Computed values

crystal & space group & case & method & surface energy per unit area [J m-2] \\
\hline
Fe$_4$RuSi$_5$ & P4/mmm, no. 123 & (105) slab, no spin & r2SCAN & 1.8 \\
SrCaOs6Pt2Sb24 & R-3 & (01-12) surface & r2SCAN & 1.1 \\